## tetragonal Sc5Ni4Au (P4/mmm)
r²SCAN results
electronic density of states N(E_F) with SO coupling: 0.73 per eV per atom

## tetragonal BaSr2Sc2O6 (I4/mmm)
r²SCAN results
average electron effective mass: 1.10 m_e

## rhombohedral ZrTi2Fe9 (R-3m)
r²SCAN results
cell volume per atom: 13.5 Å^3/atom

## trigonal AuAsTeO6 (P-31c)
r²SCAN results
mean Au Bader volume: 22.1 Å³
mean As Bader volume: 6.2 Å³
mean Te Bader volume: 9.0 Å³
mean O Bader volume: 13.4 Å³

## Sc3Ir2Zn (P4/mmm)
r²SCAN results
N_3d(E_F) of Sc in states/(eV·Sc atom): 0.31
N_5d(E_F) of Ir in states/(eV·Ir atom): 0.10
N_3d(E_F) of Zn in states/(eV·Zn atom): 0.010

## hexagonal NiZn3 (P63/mmc)
r²SCAN results
ħω_p (intraband, unscreened): 7.42 eV
smallest eigenvalue of the unscreened plasma frequency tensor: 6.94 eV
lowest volume plasmon energy E_p: 12.53 eV
plasmonic figure of merit −ε′/ε″ at 633 nm: 0.60
total solar absorptance of an opaque surface: 31 %
light transmittance τ_v of a 10 nm layer: 44 %

## triclinic C28H20N2O4 (P-1)
r²SCAN+rVV10 results
average electron effective mass: 10.00 m_e

## orthorhombic CsRhF5 (Imma)
r²SCAN shifted to the HSE06 gap results
refractive index along the a axis at 589 nm: 1.72
n (E ∥ b, λ = 589 nm): 1.68
refractive index at 589 nm for light polarized along c: 1.68

## monoclinic InSb3S6 (P21/m)
r²SCAN+rVV10 results
ΔE(VB1–VB2): 0.00 eV

## monoclinic Cs2Pr2ThTe6 (C2/m)
r²SCAN+rVV10 results
first-neighbor distance r(Th–Te): 3.14 angstrom
first-neighbor distance r(Pr–Te): 3.20 angstrom
first-neighbor distance r(Cs–Te): 3.81 angstrom

## HfTi2IrAu2Al3 (Amm2), 193Ir Mössbauer spectrum
r²SCAN results
Ir Mössbauer shift δ (w.r.t. Ir metal): 1.58 mm/s

## C16H16N6 (P21/c)
r²SCAN+rVV10 shifted to the HSE06 gap results
computed offset of the absorption onset above the band gap: 0.48 eV
threshold energy for direct absorption of 10 per micrometer: 2.50 eV
direct optical absorption coefficient α at λ = 589 nm: 5.2 per μm
η_max of an ideal 0.5 μm thick solar cell (direct transitions only): 14.9 %

## rhombohedral Rb2Pa(BO3)2 (R-3m)
HSE06 results
computed band gap E_g: 2.84 eV

## WRh5 (Cmmm)
r²SCAN results
lightness in the CIE L*a*b* color space: 88
a* (CIELAB colour): 0.00
CIELAB yellow-blue coordinate b*: 1
colour coordinate C* (CIELAB): 1

## Bi2ZnF11 (Ibam)
r²SCAN results
lightness in the CIE L*a*b* color space: 32
a* (CIELAB colour): -6
CIELAB yellow-blue coordinate b*: -8
colour coordinate C* (CIELAB): 10

## rhombohedral HfZrN2 (R-3m)
r²SCAN results
interband imaginary permittivity ε″ at 3 eV: 0.93
interband imaginary permittivity ε″ at 5 eV: 2.6